Simulation summary

| crystal | symmetry | case | theory | remark | formation energy [eV] |
|---|---|---|---|---|---|
| cristobalite-type BAsO4 | I-4 | neutral O vacancy, 30-atom cell, from the pure elements | MACE-MPA-0 (machine-learned potential) | - | 2.5 |
| Al4PAs3 | Pmm2, #25 | neutral vacant phosphorus site (Va_P), 32-atom simulation cell, with respect to the elemental phases | PBEsol | - | 4.1 |
| ZnCdTi2O6 | R3, #146 | neutral zinc antisite on the cadmium site (Zn_Cd), 40-atom simulation cell, with respect to the elemental phases | r2SCAN+D3(BJ)-ATM | doubtful: it includes the strain energy of another functional's geometry | -0.3 |
| ScAlN2 | R-3m | neutral N interstitial, 32-atom cell, from the pure elements | PBE | doubtful | 3.5 |
| marcasite-type FeP2 | Pnnm, #58 | neutral vacant iron site (Va_Fe), P-rich limit, 24-atom supercell | PET-OMat-S (machine-learned potential) | - | 2.0 |
| GeSi7 | C2/m | neutral Si vacancy (site 1 of 7), 32-atom cell, Ge-rich | PET-OMat-S (machine-learned potential) | doubtful: the cell, or its vacuum, may be too small for this result | 3.0 |
| ZrTiN2 | P4/mmm, #123 | neutral vacant titanium site (Va_Ti), 32-atom simulation cell, with respect to the elemental phases | PBEsol | - | 3.1 |
| Zr2AlC MAX phase | P63/mmc | neutral Al vacancy, 32-atom cell, from the pure elements | LDA | doubtful: it includes the strain energy of another functional's geometry | 2.7 |